| crystal | space group | case | method | remark | result |
|---|---|---|---|---|---|
| gas-phase abstraction reaction of NiCl2 with GeH3 to give NiCl and GeH3Cl | - | - | ωB97X-D3(BJ) | - | entropy of reaction at 298 K and 1 bar -7.8 J/(mol K); ZPE correction to ΔH_rxn 8.0 kJ/mol |
| cubic ordered Mg0.75Cd0.25Te | P-43m | Y at the Mg position (YMg), ordered alloy | r2SCAN+rVV10 with HSE06 band edges | the carriers may be the host's own; a further charge may be stable; this method missed its lab check | most positive thermodynamically stable charge state 1 e |